formula; system; functional; remark; ΔEv relative to wurtzite (anion alignment) [eV]; ΔCBM vs. wurtzite, anion alignment [eV]
zinc blende AlN co-doped with 8.33% Mg and 8.33% Ti on the cation sites; relaxed lattice parameters and positions (zero stress), one Al40Mg4Ti4N48 SQS, no configurational averaging; HSE06 on r²SCAN+rVV10 geometries; not checked against measurements; 0.21; 0.02
scandium-doped AlN, hexagonal BN-like polymorph with planarity enforced, 16.7% cation-site doping; relaxed lattice parameters and positions (zero stress), one Al40Sc8N48 SQS, no configurational averaging; HSE06 on r²SCAN+rVV10 geometries; not checked against measurements; 1.32; -0.38
zinc blende AlN co-doped with 25% Zn and 12.5% Ta on the cation sites; relaxed lattice parameters and positions (zero stress), one Al30Zn12Ta6N48 SQS, no configurational averaging; HSE06 on r²SCAN+rVV10 geometries; not checked against measurements; -0.11; -0.40
indium-doped Ga0.75Sc0.25N, rocksalt phase, doping level 8.33% of cation sites; relaxed lattice parameters and positions (zero stress), one Ga32Sc12In4N48 SQS, no configurational averaging; HSE06 on r²SCAN+rVV10 geometries; not checked against measurements; 0.55; -0.30
rocksalt-structured AlN with 25% of its cation sites taken by Mg and 25% by Zr; relaxed lattice parameters and positions (zero stress), one Al24Mg12Zr12N48 SQS, no configurational averaging; HSE06 on r²SCAN+rVV10 geometries; not checked against measurements; -0.07; -0.56
AlN, layered hexagonal, buckling suppressed by constraint, cation-site dopants Mg (4.17%) and Zr (4.17%); relaxed lattice parameters and positions (zero stress), one Al44Mg2Zr2N48 SQS, no configurational averaging; HSE06 on r²SCAN+rVV10 geometries; not checked against measurements; 1.06; 0.01
zinc blende AlN co-doped with 33.3% Ca and 16.7% Ta on the cation sites; relaxed lattice parameters and positions (zero stress), one Al24Ca16Ta8N48 SQS, no configurational averaging; HSE06 on r²SCAN+rVV10 geometries; not checked against measurements; 0.01; -0.58
ZB GaN containing germanium dopants on 12.5% of cation sites and compensating cation vacancies at a site fraction of 4.17%; relaxed lattice parameters and positions (zero stress), one Ga40Ge6N48 SQS, no configurational averaging; HSE06 on r²SCAN+rVV10 geometries; not checked against measurements; -0.16; -0.13
magnesium-doped ZnO, rocksalt phase, doping level 4.17% of cation sites; relaxed lattice parameters and positions (zero stress), one Zn46Mg2O48 SQS, no configurational averaging; HSE06 on r²SCAN+rVV10 geometries; not checked against measurements; 0.01; 0.27
scandium-doped GaN, hexagonal BN-like polymorph with planarity enforced, 41.7% cation-site doping; relaxed lattice parameters and positions (zero stress), one Ga28Sc20N48 SQS, no configurational averaging; HSE06 on r²SCAN+rVV10 geometries; not checked against measurements; 0.94; -0.04
co-substituted layered hexagonal AlN (no buckling allowed) with Be at a cation fraction of 4.17% and O at an anion fraction of 4.17%; relaxed lattice parameters and positions (zero stress), one Al46Be2N46O2 SQS, no configurational averaging; HSE06 on r²SCAN+rVV10 geometries; not checked against measurements; 1.15; 0.33
gallium-doped zinc blende AlN, 8.33 at.% on the cation sublattice; relaxed lattice parameters and positions (zero stress), one Al44Ga4N48 SQS, no configurational averaging; HSE06 on r²SCAN+rVV10 geometries; not checked against measurements; -0.14; -1.01
rocksalt-structured ZnO with 4.17% of its cation sites taken by Li and 4.17% by In; relaxed lattice parameters and positions (zero stress), one Zn44Li2In2O48 SQS, no configurational averaging; HSE06 on r²SCAN+rVV10 geometries; not checked against measurements; -0.04; 0.30
rock salt Al0.83Sc0.17N with Ga on 8.33% of the cation sites; stress-free, one quasi-random Al36Sc8Ga4N48 cell; HSE06 on r²SCAN+rVV10 geometries; not checked against measurements; 0.99; -0.56
gadolinium-doped Al0.83Sc0.17N, hexagonal BN-like polymorph with planarity enforced, 2.08% cation-site doping; relaxed lattice parameters and positions (zero stress), one Al39Sc8GdN48 SQS, no configurational averaging; HSE06 on r²SCAN+rVV10 geometries; "not checked against measurements; 4f levels left out"; 1.33; -0.27
yttrium-doped Ga0.75Sc0.25N, rocksalt phase, doping level 16.7% of cation sites; relaxed lattice parameters and positions (zero stress), one Ga28Sc12Y8N48 SQS, no configurational averaging; HSE06 on r²SCAN+rVV10 geometries; not checked against measurements; 0.59; -0.14